DFT results

At the DFT-PBEsol level, the (001) surface of AlN (Fm-3m) (10.1 Å film) shows an electron affinity of 1.44 eV. In experiments on AlN (P63mc), the electron affinity is 1.9 eV.
At the HSE06@PBE level, the (11-20) face of Ga₃P₂As (P3m1) (7.8 Å thick film) shows a calculated minimum vertical band gap of 2.234 eV.
At the DFT-PBEsol level, intermetallic SrHfBi₆ (P4/mmm) shows a cell volume per atom of 29.2 Å^3/atom.
According to optB88-vdW, Se substituting for S (next to 2 Mo and 1 Ti) in TiMo2ReS8 (Pmm2) (1 in 16) (remark: doubtful: it includes the strain energy of another functional's geometry) has a substitution energy of 0.66 eV.
At the DFT-PBEsol level, the (110) face of silica (I-4) (18.8 Å thick film) (remark: doubtful: it includes the strain energy of another functional's geometry) shows an E_surf of 1.69 J/m². Experimentally, SiO2 (phase not stated) has a mean surface energy of 0.287 J/m².
According to DFT-PBEsol, a neutral Nb monovacancy (site 1 of 2) in titanium tantalum niobium nitride TiTa₃Nb₂N₆ (Pm) (24-atom supercell, referenced to the pure elements) has a defect formation energy of 2.80 eV.
According to DFT-PBEsol, SiGe3 (P-4m2) has a K0 of 75 GPa.
At the SCAN level, Ta on the Nb site in NbWCN (P3m1) (x_Ta = 25%) shows an average DOS within approximately ±0.4 eV of the Fermi level of 0.222 states/eV per atom.
According to DFT-r2SCAN, KCrSbAsS₇ (P1) (remark: doubtful: it includes the strain energy of another functional's geometry) has a formation energy of -0.50 eV per atom.
According to DFT (LDA), a sheet of TaSe2 (P63/mmc) (3 layers) has a cleavage energy of 0.25 J/m².
At the DFT-PBE level, Zn on the Al site in intermetallic Hf₂CuAl₃ (R-3m) (1 in every 12 substituted) shows a lattice constant a of 5.266 angstrom, a c lattice constant of 12.48 angstrom, a ⟨dNN⟩ (dopant site, 6-fold coordination) of 2.596 angstrom and a volume change per atom of -0.288 %.
According to DFT-PBE, the (110) face of cobalt iron silicide Co₂FeSi (Fm-3m) (7.9 Å thick film) (remark: doubtful) has an average DOS within approximately ±0.2 eV of the Fermi level of 0.593 states/eV per atom.
According to DFT-r2SCAN, a neutral N monovacancy (site 8 of 8) in tantalum tungsten nitride TaW₇N₈ (Pm) (32-atom supercell, referenced to the pure elements) has a defect formation energy of 0.50 eV.
According to SevenNet-0 (machine-learned potential), the (111) face of intermetallic AuSn₂ (Fm-3m) (15.4 Å thick film) has an E_surf of 0.25 J/m².
According to DFT-PBEsol, the (001) surface of scheelite-type YVO4 (I41/a) (5.6 Å film) has an ionization energy of 7.33 eV.
According to DFT (LDA), indium(III) sulfide (Imm2) has a formation energy of -0.60 eV per atom. In experiments on In2S3 (I41/amd), the formation enthalpy is -355.8 kJ/mol, or -0.7375 eV/atom (298 K).